formula  symmetry  functional  remark  result
BaAuInGa2  Imm2, no. 44  MACE-MPA-0 (machine-learned potential)  -  lowest ω_opt(Γ) (< 0 if imaginary) 48.40 cm^-1
MgCdZn2Se4  I-42m, no. 121  GGA-PBEsol  doubtful  average ε_∞ 6.703; long-wavelength refractive index n_∞ averaged over polarisation directions 2.589
GaSc3InN5  Imm2, no. 44  optB88-vdW  doubtful: it includes the strain energy of another functional's geometry  enthalpy of formation -1.31 eV per atom
LaYMn2Co2P4  C222, no. 21  MACE-MPA-0 (machine-learned potential)  -  lowest ω_opt(Γ) (< 0 if imaginary) 91.64 cm^-1